[PBEsol+D3] AlGa5P3As3 (Cm) (remark: doubtful: it includes the strain energy of another functional's geometry): mixing energy relative to Al2PAs and Ga2PAs in the R3m structure = 4.737 meV/atom